DFT results

monoclinic Pd3 Pt2 Y1 (space group C2/m, #12) by r²SCAN -> density of states N(E) averaged over approximately EF ± 0.4 eV 0.734 states/eV per atom
rhombohedral Al1 Fe1 Mn1 Mo1 V1 (11-20) surface (space group R3m, #160), thickness t = 8.1 Å by HSE06 -> density of states N(E) averaged over approximately EF ± 0.2 eV 0.549 states/eV per atom
tetragonal In8 Se1 (100) surface (space group I4/mmm, #139), thickness t = 11.3 Å by vdW-DF3-opt2 (remark: doubtful) -> density of states N(E) averaged over approximately EF ± 0.2 eV 0.466 states/eV per atom
SrPd4Si2 (space group P42/mnm), neutral Pd vacancy, 28-atom cell by GGA-PBEsol -> density of states N(E) averaged over approximately EF ± 0.4 eV 0.450 states/eV per atom
trigonal Ga1 In2 N1 Sb2 (11-20) surface (space group P3m1, #156), thickness t = 10.3 Å by r2SCAN+D3(BJ)+SOC (remark: doubtful: it includes the strain energy of another functional's geometry) -> surface energy γ 0.27 J/m^2
tetragonal Mn3 Ni1 Si4 Y2 (space group P-4m2, #115) by GGA-PBEsol -> density of states N(E) averaged over approximately EF ± 0.4 eV 0.639 states/eV per atom, spin polarisation of the electronic states near the Fermi level -2.36 %, maximum spin magnetic moment on a single atom 2.018 μ_B
Ruddlesden–Popper Sr3Ti2O7 (space group I4/mmm), Sn substituting for Ti, 1 in 8 by SG4 (remark: doubtful: it includes the strain energy of another functional's geometry) -> substitution energy E_sub 4.74 eV
orthorhombic Ba2 Pd1 Sr1 (010) surface (space group Immm, #71), thickness t = 12.1 Å by LDA (VWN) -> density of states N(E) averaged over approximately EF ± 0.2 eV 0.886 states/eV per atom
hexagonal B1 P2 Ti6 (10-10) surface (space group P-62m, #189), thickness t = 5.6 Å by BLYP (remark: doubtful: it includes the strain energy of another functional's geometry) -> surface energy γ 1.85 J/m^2
Sc3RhNi2Sn3 (space group P-62m), (10-10) surface, 12.6 Å film by r2SCAN+rVV10 -> surface energy γ 1.83 J/m^2
trigonal Hg2 Se1 Te3 Zn2 (11-20) surface (space group P3m1, #156), thickness t = 4.4 Å by HSE06 -> electron affinity χ 3.28 eV
WMoS2Te2 (space group Pm) by HSE06 -> calculated largest gap near EF 1.021 eV, calculated E_gap (HOMO-LUMO) 1.021 eV
orthorhombic Nb1 Pt2 (space group Immm, #71), indium-on-niobium substitution, on 1 of 9 sublattice sites by GGA-PBEsol -> density of states N(E) averaged over approximately EF ± 0.4 eV 0.586 states/eV per atom
hexagonal Ba1 Ir1 O3 (10-10) surface (space group P6_3mc, #186), thickness t = 9.9 Å by r2SCAN+D3(BJ) -> density of states N(E) averaged over approximately EF ± 0.2 eV 0.425 states/eV per atom
hexagonal Au5 Cu1 (space group P-62m, #189), neutral gold vacancy (next to 10 Au and 2 Cu), Cu-rich environment, 36 atoms per supercell by MACE-MPA-0 (machine-learned potential) -> E_form 0.50 eV
HP-Bi2O3 (space group P31c) by N12 -> calculated largest gap near EF 1.727 eV, calculated E_gap (HOMO-LUMO) 1.727 eV [measured: Bi2O3 (phase not stated): band gap = 2.8 eV (n-type electrode)]
MgAg2GeS4 (space group I-4), Se substituting for S, 1 in 16 by r2SCAN+D3(BJ) -> calculated largest gap near EF 1.692 eV, calculated E_gap (HOMO-LUMO) 1.692 eV
pyrite-type PbO2, hafnium-on-lead substitution, on 1 of 8 sublattice sites by r2SCAN0+SOC -> calculated largest gap near EF 1.931 eV, calculated E_gap (HOMO-LUMO) 1.931 eV [measured: undoped PbO2 (β, P42/mnm): optical gap = 1.7 eV]
tetragonal Au1 Co2 Hf2 (101) surface (space group P4/mbm, #127), thickness t = 10.2 Å by GGA-PBEsol -> electron work function 3.85 eV
Mo4 S5 Se2 Te1, neutral tellurium-on-selenium antisite defect (site 2 of 2) in a sheet, supercell of 36 atoms by SOGGA -> calculated largest gap near EF 1.512 eV, calculated E_gap (HOMO-LUMO) 1.512 eV
orthorhombic Be1 Ge1 N2 (100) surface (space group Pna2_1, #33), thickness t = 7.7 Å by HSE06 -> ionization potential 6.15 eV
Ca2In4O7N (space group Cm), close pair by PBE0 (remark: doubtful) -> calculated largest gap near EF 2.183 eV
monoclinic Hf3 S5 Se5 Ti2 (space group Cm, #8), nanosheet, 2L by HSE06+D3(BJ) -> ionization potential 6.06 eV
WIr2Al (space group P4/mmm), (110) surface, 6.0 Å film by r²SCAN -> surface energy γ 3.06 J/m^2
AlB2-type YB2 by r²SCAN -> lattice parameter a 3.301 Å, c lattice constant 3.863 Å, ρ 5.036 g/cm^3, average nearest-neighbor distance 2.175 Å, closest atom–atom distance 1.906 Å [measured: a = 3.298 Å (AlB2 type), density = 5.07 g/cm³ (AlB2 type, calculated from lattice constants, X-ray density)]
TiI2O7 (space group Cmc21), N substituting for O (site 1 of 4), 1 in 28 by TM -> cell spin magnetic moment 1.008 μ_B, maximum spin magnetic moment on a single atom 0.500 μ_B
MgCdZn4P4 (space group C2/m) by SOGGA -> E_form -0.21 eV per atom
monoclinic Ag2 Al2 S1 Te3 (space group C2, #5) by r²SCAN -> average bond length from Ag to its 4 closest atoms 2.748 Å
monoclinic B2 F8 Mg1 (space group C2/m, #12) by PBEsol+D3(BJ) -> average electron effective mass 0.64 m_0
MgCdTe2 (space group P1), Ag substituting for Cd (site 1 of 2), 1 in 8 by HSE06 (remark: doubtful: it includes the strain energy of another functional's geometry) -> substitution energy E_sub 1.97 eV
BiAt (space group C2/m), neutral Bi vacancy (5-fold site), 24-atom cell by r2SCAN+rVV10 -> calculated largest gap near EF 0.494 eV, calculated E_gap (HOMO-LUMO) 0.000 eV
Ta3W2Mo3 (space group Immm), (100) surface, 8.0 Å film by HSE06 -> calculated band-gap energy 0.00 eV